First-principles data

Task: estimate the HSE06 ΔSCF on r²SCAN+rVV10 geometries result for an I atom (bonded to Si, and to Si of the surface) of intact adsorbed SiH2I2 on bare Si0.5Ge0.5(100), with buckled dimers (p(2×2)) (coverage 0.82 per nm²) (remark: its lab check passed, but had no case like this; one random arrangement of the alloy; at best metastable, as a reacted form is lower).
Answer: E_B(I 3d5/2) (adsorbate-free surface E_vac = 0, calibrated to one experimental line) 625.88 eV

Q: What does PBEsol ΔSCF on r²SCAN+rVV10 geometries give for an I atom (in H2IO3Si; bonded to Si; accepting an H bond from O) of the adsorbed product of the step O-SiH2I* + O3 → O-SiHI(OOOH)* (earlier: SiH2I2 binds at O-H and loses I as HI) on OH-terminated α-cristobalite SiO₂(101) bearing 4.9 single Si–OH groups per square nanometer (adsorbate coverage of 0.61 per nm²) (remark: its lab check passed, but had no case like this; the product may have lower forms)?
A: The E_B(I 3d5/2) (adsorbate-free surface E_vac = 0, calibrated to one experimental line) is 626.49 eV.

Q: What does r²SCAN ΔSCF on r²SCAN+rVV10 geometries give for an I atom (bonded to Hf; accepting an H bond from N; one of 4 alike) of intact adsorbed HfI4 on NH-terminated TiN(111) (1 ML of NH on the sites of the next N layer) (adsorbate coverage of 1.08 per nm²) (remark: its lab check passed, but had no case like this; an idealized termination)?
A: The I 3d5/2 BE (vs. E_F, one-point calibration to experiment) is 618.60 eV.

Q: What does RPBE ΔSCF on r²SCAN+rVV10 geometries give for an I atom (in I3Ti; bonded to Ti) of reacted TiI4 (split into I3Ti (on Co and Si) and I (on Co and Si)) on CoSi₂(111) without adsorbates, its outer trilayer consisting of one Co plane between two Si planes (adsorbate coverage of 0.91 per nm²) (remark: its lab check passed, but had no case like this; other products may be lower)?
A: The I 3d5/2 BE (vs. E_F, one-point calibration to experiment) is 618.75 eV.

Q: What does RPBE ΔSCF on r²SCAN+rVV10 geometries give for an I atom (bonded to 3 Co of the surface) of reacted HI (split into I (on Co) and H (on Co)) on clean Co(0001) (adsorbate coverage of 1.19 per nm²) (remark: its lab check passed, but had no case like this; other products may be lower)?
A: The I 3d5/2 BE (vs. E_F, one-point calibration to experiment) is 619.66 eV.